Task: estimate the MEAM (force field) result for a (11$\bar{2}$0) slab of rhombohedral Co$_{2}$Cu$_{5}$ [R$\bar{3}$m, no. 166] (5.0 Å film).
Answer: surface energy γ 1.6 J/m^2

Q: What does HSE06 hybrid DFT give for a (001) slab of trirutile zinc tantalate (9.2 Å film)?
A: The VBM depth below vacuum is 8.9 eV.

Q: What does r2SCAN meta-GGA give for tetragonal YPd$_{2}$Si$_{2}$ [I4/mmm, no. 139]?
A: The V/N is 17 Å^3/atom.

Q: What does r2SCAN meta-GGA give for a (001) slab of cubic V$_{4}$AgTe$_{8}$ [F$\bar{4}$3m, no. 216] (10.9 Å film)?
A: The ⟨d$_{NN}$⟩ is 2.692 Å, the distance between the top and bottom atomic planes of the slab is 9.094 Å and the minimum nearest-neighbour distance is 2.575 Å.